Calculated properties

L12 Pd₃Pt | rev-vdW-DF2 | atomic volume 15.0 Å³ per atom
Hf2ZrO6 (P-3m1), at 5 GPa | DFT (PBEsol) | lattice parameter a 3.549 angstrom | c lattice constant 8.695 angstrom | ρ 9.527 g/cc | avg. NN distance r_NN 2.170 angstrom | min. Zr–1NN distance 2.177 angstrom | longest Zr–neighbour distance in the first coordination sphere 2.185 angstrom
trigonal InGaSb₂ (P3m1, no. 156) | revPBE (remark: doubtful: it includes the strain energy of another functional's geometry) | formation energy per atom -0.12 eV/atom
wurtzite AlN (P6₃mc, no. 186) | PBEsol0 | computed minimum direct band gap 6.065 eV [lab value: band gap 6.23 eV (wurtzite)]
tetragonal Pb₂TiSnO₆ (P4mm, no. 99), +2% uniaxial strain along [110] | rVV10 (remark: doubtful) | c lattice constant 9.128 angstrom | ρ 7.862 g/cc | average lateral strain -1.579 %
ferroelectric LiNbO3 (R3c) | PBE0@PBE | computed minimum direct band gap 6.186 eV [lab value: smallest direct gap 4.0 eV (single crystal, 298 K, direct transition)]
rhombohedral Li₂Cl₃ (R3̄c, no. 167), on the lattice of Ag2Cl3 | DFT-LDA | electronic density of states near the Fermi level (within about 0.2 eV) 1.389 states/eV per atom
Ga2SeS, sheet | HSE06 hybrid DFT (remark: doubtful) | valence band maximum below the vacuum level 6.51 eV
TaMo2 (Fmmm) | AM05 | atomic volume 16.0 Å³ per atom
cubic SnSiO₄ (F4̄3m, no. 216), on the lattice of GeSiO4 | PBEsol+U (remark: doubtful) | orientationally averaged effective hole mass (harmonic average) 3.402 m_e
tetragonal Pb₂AsVO₆ (P4/mmm, no. 123) | DFT (PBE) | total magnetic moment per atom 0.11 μB/atom
orthorhombic CoNiGeSi (Pmn2₁, no. 31) | SevenNet-0 (machine-learned potential) | bulk modulus 164 GPa